DFT results

PBE0-D3(BJ) run on gas-phase reaction SnMe3(dmp) → SnMe3 + dmp, dmp: 3-dimethylaminopropyl (remark: not checked against measurements) finished: BDE_298 = 274.1 kJ/mol, ΔS of reaction at T = 298 K and p = 1 bar = 208 J/(mol K)
ωB97M-V//PBE0-D3(BJ) run on the gas-phase reaction AlMe2F → AlMe2 + F (remark: not checked against measurements) finished: BDE_298 = 675.6 kJ/mol, free energy change ΔG for the reaction at 298 K, 1 bar = 638 kJ/mol, free energy change ΔG for the reaction at 500 K, 1 bar = 612 kJ/mol, free energy change ΔG for the reaction at 700 K, 1 bar = 586 kJ/mol
r2SCAN-D4//PBE0-D3(BJ) run on gas-phase reaction GaCl2(OiPr) → GaCl(OiPr) + Cl (remark: not checked against measurements) finished: BDE_298 = 402.3 kJ/mol
PBE0-D3(BJ) run on gas-phase reaction SnHEt3 → SnHEt2 + Et finished: BDE_298 = 258.2 kJ/mol, ΔS of reaction at T = 298 K and p = 1 bar = 190 J/(mol K)
ωB97M(2)//PBE0-D3(BJ) run on gas-phase reaction TaCl2(NMe2)3 → TaCl(NMe2)3 + Cl finished: BDE_298 = 412.8 kJ/mol
r2SCAN-D4//PBE0-D3(BJ) run on gas-phase reaction BH3(NHMe2) → BH3 + HNMe2 (remark: this method missed its lab check) finished: BDE_298 = 159.3 kJ/mol
ωB97M(2)//PBE0-D3(BJ) run on gas-phase reaction GaH2I → GaHI + H (remark: not checked against measurements) finished: BDE_298 = 324.0 kJ/mol
CCSD(T)//PBE0-D3(BJ) run on gas-phase reaction LaCl3(NH3) → LaCl3 + NH3 (remark: not checked against measurements) finished: BDE_298 = 119.4 kJ/mol
PBE0-D3(BJ) run on gas-phase reaction AlEt2Cl → AlEtCl + Et (remark: not checked against measurements) finished: BDE_298 = 303.6 kJ/mol, ΔS of reaction at T = 298 K and p = 1 bar = 198 J/(mol K)
r2SCAN-D4//PBE0-D3(BJ) run on gas-phase reaction Se(OiPr)2 → Se(OiPr) + OiPr (remark: not checked against measurements) finished: BDE_298 = 229.8 kJ/mol
ωB97M-V//PBE0-D3(BJ) in PySCF run on gas-phase reaction AsH2(OEt) → AsH2 + OEt (remark: not checked against measurements) finished: BDE_298 = 277.5 kJ/mol
ωB97M(2)//PBE0-D3(BJ) run on gas-phase reaction Hf(NMe2)3(OiPr) → Hf(NMe2)3 + OiPr (remark: not checked against measurements) finished: BDE_298 = 518.7 kJ/mol
PBE0-D3(BJ) run on gas-phase reaction FeCp(SiH3)(CO)2 → FeCp(CO)2 + SiH3 (remark: not checked against measurements) finished: BDE_298 = 236.3 kJ/mol, ΔS of reaction at T = 298 K and p = 1 bar = 182 J/(mol K)
PBE0-D3(BJ) run on gas-phase reaction Y(dmae)3 → Y(dmae)2 + dmae, dmae: 2-dimethylaminoethoxo (remark: not checked against measurements; the functionals disagree widely) finished: BDE_298 = 500.8 kJ/mol, ΔS of reaction at T = 298 K and p = 1 bar = 219 J/(mol K)
ωB97M(2)//PBE0-D3(BJ) run on gas-phase reaction ZrF(OH)3 → ZrF(OH)2 + OH (remark: not checked against measurements) finished: BDE_298 = 525.5 kJ/mol
r2SCAN-D4//PBE0-D3(BJ) run on gas-phase reaction LaCl3 → LaCl2 + Cl (remark: not checked against measurements) finished: BDE_298 = 517.0 kJ/mol